PBE0-D3(BJ) predicts that gaseous RhBr3 (remark: a ground state's spin is unsure) has a Rh-Br distance (centre to ligand) of 2.287 Å, an intrinsic atomic orbital charge on the central Rh of 0.60 e and a Bader charge on the central Rh of 0.65 e.

PBE0-D3(BJ) predicts that gaseous RhBr2 has a Rh-Br distance (centre to ligand) of 2.334 Å, an intrinsic atomic orbital charge on the central Rh of 0.76 e and a Bader charge on the central Rh of 0.77 e.